- single gas-phase pair of neutral Fe and Ba atoms, lowest electronic state found: scalar-relativistic r2SCAN splitting between the two lowest-energy electron configurations found (R = 0.3 Å) 0.11 eV, splitting between the two lowest-energy electron configurations found (R = 0.4 Å) 0.96 eV, splitting between the two lowest-energy electron configurations found (R = 0.45 Å) 0.69 eV, splitting between the two lowest-energy electron configurations found (R = 0.5 Å) 0.36 eV, splitting between the two lowest-energy electron configurations found (R = 0.6 Å) 0.49 eV, splitting between the two lowest-energy electron configurations found (R = 1.5 Å) 0.64 eV
- bixbyite In2O3 (Ia-3), W on In's site, C2-symmetric In site, charge +3, no free-carrier scattering, 1e20 defects/cm³, 300 K, relaxation-time approximation: HSE06 (partly with r2SCAN force constants) + T-matrix and Boltzmann transport (remark: the same calculation in r2SCAN missed its lab check on dopants that give free carriers; the defect's scattering is probably a little low) vibrational frequency below which modes carry 50% of the phonon heat flux 1.2 THz, phonon mean free path ℓ at which the normalised accumulated κ is 50% 170 nm